First-principles data

| Compound | Symmetry | Method | Remark | Formation enthalpy [eV atom⁻¹] |
|---|---|---|---|---|
| calcium lead telluride CaPb₂Te₃ | Immm | r2SCAN+rVV10 | - | -0.96 |
| scandium aluminum germanide Sc₂Al₃Ge₂ | C2/m | HSE | doubtful: it includes the strain energy of another functional's geometry | -0.53 |
| tantalum cobalt phosphide TaCoP | Pnma | GGA-PBEsol | - | -0.94 |
| Ti₂NSb | P6₃/mmc | DFT-LDA | doubtful: it includes the strain energy of another functional's geometry | -1.35 |